Simulation summary

ThLa3PSe5 (space group No. 11) by r²SCAN+rVV10 → weight loss as selenium in the first decomposition step 3.7 %
ScInSe2 (space group R-3m) by r²SCAN+rVV10 → weight loss as selenium in the first decomposition step 12.4 %
CuScSe2 (copper scandium selenide) (space group No. 156) by r²SCAN → weight loss as selenium in the first decomposition step 14.8 %
MoSbSe2 (space group P3m1) by r²SCAN+rVV10 → weight loss as selenium in the first decomposition step 18.0 %
BiAl4Se5 (bismuth aluminum selenide) (space group No. 1) by r²SCAN+rVV10 → weight loss as selenium in the first decomposition step 55.5 %
BiCuSe2 (bismuth copper selenide) (space group No. 62) by r²SCAN+rVV10 → weight loss as selenium in the first decomposition step 9.2 %
CsSbSe2 (space group No. 15) by r²SCAN+rVV10 → weight loss as selenium in the first decomposition step 19.1 %
Ba3CaSe4 (barium calcium selenide) (space group No. 164) by r²SCAN → weight loss as selenium in the first decomposition step 10.3 %
Ca3PbSe4 (calcium lead selenide) (space group No. 221) by r²SCAN → weight loss as selenium in the first decomposition step 12.3 %